{"compound": "Pb3ZnO4", "space_group": "#8", "method": "rev-vdW-DF2", "density [g cm⁻³]": 8.268, "average nearest-neighbour interatomic distance [Å]": 2.245, "lattice constant a [Å]": 6.644, "lattice parameter b [Å]": 3.835, "lattice constant c [Å]": 23.79, "β angle of the conventional unit cell [degrees]": 95.46}